First-principles data

Crystal, Symmetry, Case, observed, Method, Remark, Formation energy [eV per atom]
Sb2SeTe2, "R3m, rhombohedral", -, -, r2SCAN+D4, doubtful: it includes the strain energy of another functional's geometry, -0.2
Ni2P2S3Te3, "Cm, monoclinic", "freestanding sheet, 1 layer thick", -, DFT (LDA), doubtful: it includes the strain energy of another functional's geometry, -0.1
Ru3RhCo2Al6, "Cmmm, orthorhombic", -, -, LAK, doubtful: it includes the strain energy of another functional's geometry, -0.7
Al7GaP2As6, Imm2, -, -, DFT-PBE, doubtful: it includes the strain energy of another functional's geometry, -0.5
ZrMoSe2Te2, Pm, "sheet, 1 layer", -, PET-OMAD-S (machine-learned potential), doubtful: it includes the strain energy of another functional's geometry, -0.6
In4Ga2Al2Sb3As5, "Cm, monoclinic", -, -, PET-OMAD-S (machine-learned potential), -, -0.2
Ge2N2O, "Cmc21, orthorhombic", -, -, MACE-MPA-0 (machine-learned potential), -, -0.6
SnO2 (stannic oxide), "P6222, hexagonal", -, "SnO2 (cassiterite, P42/mnm): formation enthalpy -581 kJ/mol (298 K)", WC, -, -1.1